Computed values

[HSE06] K₂MnHgCl₆ (P1̄) (remark: not the ground state): maximum atom-resolved spin moment = 4.583 μ_B
[AM05] LiBa2AgP2 (P-6m2), Pd substituting for Li, 1 in 4: calculated largest eigenvalue gap in the neighborhood of the Fermi level = 0.273 eV, calculated occupied-unoccupied gap = 0.000 eV